DFT results

r2SCAN+rVV10 predicts that the (120) surface of InO(OH) [Pmn21] has a surface energy of 1.2 J/m2.
r2SCAN+rVV10 gives the (100) surface of calcium cadmium arsenide Ca₂CdAs₂ [Cm, No. 8] (remark: may be polar) a surface energy of 0.9 J/m2.
r2SCAN meta-GGA gives the (011) surface of magnesium rhodium phosphide MgRh₂P [Pnma, No. 62] a surface energy of 1.3 J/m2.
r2SCAN meta-GGA gives the (115) surface of Th₄Pd₁₅Cd intermetallic [P4/mmm, No. 123] a surface energy of 1.4 J/m2.
r2SCAN+rVV10 gives the (001) surface of calcium tin selenide CaSnSe₂ [P4/mmm, No. 123] a surface energy of 0.5 J/m2.
r2SCAN meta-GGA predicts that the (101̄2) surface of T2-MgAl₂C₂ [P3̄m1, No. 164] has a surface energy of 1.8 J/m2.
r2SCAN meta-GGA gives the (010) surface of beta-magnesium molybdate [C2/m, No. 12] a surface energy of 0.5 J/m2.
r2SCAN meta-GGA gives the (311) surface of C15 LaRh2 [Fd-3m] a surface energy of 1.6 J/m2.
r2SCAN meta-GGA predicts that the (110) surface of Cu₂CdSiTeS₃ [Pmn2₁, No. 31] has a surface energy of 0.2 J/m2.
r2SCAN+rVV10 gives the (021) surface of C₇H₂N₂S₂F₃ [P1̄, No. 2] a surface energy of 0.1 J/m2.
r2SCAN meta-GGA gives the (110) surface of nonacobalt octasulfide [Fm3̄m, No. 225] a surface energy of 1.1 J/m2.
r2SCAN+rVV10 gives the (001) surface of gallium selenide GaSe₂ [P2₁/c, No. 14] a surface energy of 0.1 J/m2.
r2SCAN+U gives the (001) surface of strontium lanthanum iron oxide SrLaFeO₄ [I4mm, No. 107] (remark: may be polar) a surface energy of 1.1 J/m2.
r2SCAN meta-GGA gives the (112) surface of lutetium hafnium oxide Lu₄Hf₃O₁₂ [P1̄, No. 2] a surface energy of 1.0 J/m2.
r2SCAN meta-GGA predicts that the (110) surface of potassium bismuth tungstate [C2/c, No. 15] has a surface energy of 0.5 J/m2.
r2SCAN meta-GGA gives the (131) surface of Mn₃Fe₅ intermetallic [Cmmm, No. 65] a surface energy of 2.3 J/m2.
GGA-PBEsol predicts that the (001) surface of YFe2Si2 [I4/mmm] (no spin) has a surface energy of 1.9 J/m2.
r2SCAN meta-GGA predicts that the (112̄0) surface of Sb₃AsTe₃ [R3m, No. 160] has a surface energy of 0.4 J/m2.
r2SCAN+rVV10 predicts that the (110) surface of germanium(IV) sulfide [Ibam, No. 72] has a surface energy of 0.1 J/m2.
r2SCAN meta-GGA gives the (100) surface of Y2Ir2Si [C2/c] a surface energy of 1.5 J/m2.
DFT-LDA gives the (221) surface of A15 Mo₃Ir a surface energy of 3.4 J/m2.
r2SCAN meta-GGA predicts that the (132) surface of thortveitite-type indium germanate [C2/m, No. 12] has a surface energy of 1.2 J/m2.
r2SCAN meta-GGA predicts that the (101) surface of TmMnSi [Pnma] has a surface energy of 1.4 J/m2.
r2SCAN meta-GGA gives the (112) surface of magnesium platinum silicide MgPt₂Si₂ [P4/nmm, No. 129] a surface energy of 0.8 J/m2.